First-principles data

Ga2GeSe (space group P-4m2) by r²SCAN+rVV10 → modulus of elasticity in shear 37 GPa, E 94 GPa
LiTcSn4 (space group I4/mcm) by r²SCAN+rVV10 → modulus of elasticity in shear 41 GPa, E 104 GPa
Sc35CuSb18P18 (space group P3m1, No. 156) by r2SCAN → modulus of elasticity in shear 47 GPa, E 118 GPa
Sr3MgGeN4 (space group Pnna) by r2SCAN → modulus of elasticity in shear 44 GPa, E 113 GPa
Zr3Ta2C5 (space group R-3m, No. 166) by r2SCAN → modulus of elasticity in shear 204 GPa, E 490 GPa
WSb3C8N8H20F24 (space group P1, No. 1) by r²SCAN+rVV10 → modulus of elasticity in shear 10 GPa, E 25 GPa
RbPtSi (space group Cmce, No. 64) by r2SCAN → modulus of elasticity in shear 19 GPa, E 50 GPa
NdCu6In6 (space group Immm) by r2SCAN → modulus of elasticity in shear 55 GPa, E 139 GPa